Compound; Symmetry; Case; Functional; Result
FeB-type zirconium monosilicide; -; C_{i}^{×}, 32-atom cell; r2SCAN; density of states within about 0.4 eV of the Fermi energy 0.301 states/eV per atom
Hf5NbC2N4; No. 164; Zr_{Hf} (site 1 of 3), 20% Zr; revPBE; density of states within about 0.4 eV of the Fermi energy 0.296 states/eV per atom
Hf2CN; R-3m; -; PBEsol; density of states within about 0.4 eV of the Fermi energy 0.212 states/eV per atom
CoPtAl2; P4/mmm; Ag substituting for Pt, 1 in 8; PBE; "density of states within about 0.4 eV of the Fermi energy 0.379 states/eV per atom; spin polarisation of the electronic states near the Fermi level 3.61 %; net spin magnetisation per cell 6.152 Bohr magnetons; largest local spin magnetic moment μ_spin 0.836 Bohr magnetons"